DFT results

Calculations on a (110) slab of chalcopyrite zinc tin arsenide with DFT-r2SCAN yield an E_vac − E_VBM of 5.1 eV.

With DFT-r2SCAN, we obtain for a (101) slab of BaHfTe3 in Pnma an E_vac − E_VBM of 4.8 eV.

With DFT-r2SCAN, we obtain for the (100) surface of Sc2W3O12 in Pbcn an E_vac − E_VBM of 8.5 eV.

With r2SCAN+D4, we obtain for the (0001) surface of Bi2CdSe2S2 in R-3m an E_vac − E_VBM of 6.0 eV.

With r2SCAN+U, we obtain for the (10-11) surface of Ba2NiTeO6 in P-3m1 an E_vac − E_VBM of 4.6 eV.

Calculations on a (01-12) slab of ordered In0.5Al0.5F3 in R-3 with DFT-r2SCAN yield an E_vac − E_VBM of 9.6 eV.

With r2SCAN+rVV10, we obtain for a (100) slab of AgHgInS3 in C222_1 an E_vac − E_VBM of 5.7 eV.

With r2SCAN+rVV10, we obtain for a (0001) slab of Tl3LaS3 in R-3 an E_vac − E_VBM of 4.7 eV.